DFT results

At the r2SCAN-D4//ωB97X-D3(BJ) level, the gas-phase oxygen transfer Ir(hfac)(CO) + N2O → IrO(hfac)(CO) + N2 (hfac: hexafluoroacetylacetonate) (remark: the same calculation in ωB97M-V missed its lab check on transition metals' reaction enthalpies; strong spin-orbit coupling is left out) shows a reaction enthalpy ΔH<sub>r</sub> (298 K) of -212.8 kJ/mol.
At the ωB97M-V//r2SCAN+rVV10 level, the ligand transfer F* + MoO2Cl2 → Cl* + MoO2FCl, which hands Cl to a top Zn atom (originally bonded to 4 F and 1 O) on surface-fluorinated wurtzite ZnO(10-10), θ(F) = 11.9 nm⁻² (1.34 nm² cell) (remark: not checked against measurements; other bonds change too; the surface is metastable, as it has a lower form) shows an adsorption energy of the reactant in the initial state, negative when bound of -0.88 eV, a reaction energy ΔE = E(separated products) − E(separated reactants) of -0.50 eV and a reaction energy before product desorption, relative to the separated reactants of -0.53 eV.
According to r2SCAN+rVV10 on rev-vdW-DF2 geometries, an ordered monolayer of the alcohol C8H18O (R-OH → RO* + ½ H2, R = octyl) on clean Ir(111) (5.24 molecules per nm², 1 per cell) (remark: not checked against measurements; a thicker slab probably binds a little more strongly) has a reaction energy per molecule relative to the uncoated surface and gas-phase molecules (negative = favorable) of -0.67 eV.
At the r2SCAN+rVV10//rev-vdW-DF2 level, N<sub>2</sub>H<sub>4</sub>(ads) → NH<sub>2</sub>NH(ads) + H(ads) on Ru(0001) at a CO precoverage of 9.8 nm⁻² (1.02 nm² cell) (remark: the same calculation in rev-vdW-DF2 missed its lab check on clean surfaces' barriers; any barrier to entering the layer is left out) shows an energy of the activated complex relative to the reactant in the gas phase of -1.29 eV.
According to HSE06 on r2SCAN geometries, an O atom (bonded to 1 Ga and 3 Zn; 2.83 Å from the defect) at an O vacancy (charge +2; the missing O was bonded to 2 Ga and 1 Zn; nearest metals Zn at 2.3 Å, Ga at 2.9 Å, Ga at 2.9 Å, Zn at 3.0 Å and Zn at 3.2 Å) in amorphous Ga-Zn-O with Ga:Zn = 1:5 (remark: such values missed their lab check; a learned potential made the glass; includes a lasting rearrangement of the glass) has a ¹⁷O QCC (C_Q) of 3.99 MHz.
According to HSE06, wurtzite ZnO with Ce on 4.17% of the cation sites and compensating vacancies on 4.17% of the cation sites (stress-free, one quasi-random Zn44Ce2O48 cell) (remark: not checked against measurements) has an electromechanical coupling factor kt² of 4.0 %.
At the r2SCAN+rVV10 level, polar orthorhombic (Pca21) HfO2 with Ca on 6.25% of the cation sites and compensating vacancies on 3.12% of the O sites ((111) film at -2% biaxial strain, one quasi-random Hf30Ca2O62 cell, uniform polarization reversal with the polar and spacer layers swapping roles) shows an average anion displacement relative to the cations of 0.540 Å and an average effective charge carried by an anion during switching of -1.96 e.
According to r²SCAN, interstitial O near the a-HfO<sub>2</sub>/a-InGaZnO<sub>4</sub> interface (0.8 Å into the amorphous HfO2 from interface 2, bonded to 1 Hf + 1 In + 1 O at charge 0, bonded to 3 Hf + 1 In at charge -2) (remark: one site in one model; not converged with the cell's size; the same calculation in HSE06 missed its lab check) has a (0/-2) charge transition level above the a-InGaZnO<sub>4</sub> VBM of 1.27 eV.